DFT results

| Formula | Symmetry | Functional | Remark | Electron band mass [m_0] |
|---|---|---|---|---|
| C16H16N2S4 | #2 | HSE06+D3(BJ) | doubtful | 3.67 |
| Sr2CdH6 | P-3m1 | r2SCAN meta-GGA | - | 0.35 |
| ZnLi2Br2I2 | #1 | GLLB-SC | - | 0.50 |
| Na3Ba3Sb2Bi | P-62m | r2SCAN meta-GGA | - | 0.25 |